DFT results

G₀W₀@r2SCAN, with spin-orbit coupling where it matters, at 300 K predicts that Rb2MgZnF6 (P4/mmm, #123) (start: r²SCAN, carriers: holes) has a m*_DOS (holes, G0W0) of 2.93 m0.
G₀W₀@r2SCAN, with spin-orbit coupling where it matters, at 300 K gives Zn2OSe (I-42d, #122) (start: r²SCAN, carriers: holes) a m*_DOS (holes, G0W0) of 3.10 m0.
G₀W₀@r2SCAN, with spin-orbit coupling where it matters, at 300 K gives zincblende AlAs (start: r²SCAN, carriers: holes) a m*_DOS (holes, G0W0) of 0.99 m0.
G₀W₀@r2SCAN, with spin-orbit coupling where it matters, at 300 K predicts that Sr7PbTa16O48 (Cm, #8) (start: r²SCAN, carriers: holes) has a m*_DOS (holes, G0W0) of 11.02 m0.